First-principles data

1. In6CdZn2Y3 [C2/m], -1% [010] uniaxial strain: DFT (r2SCAN) first-shell Y bond distance (max.) 3.229 angstrom, mean transverse strain ε_trans 0.216 %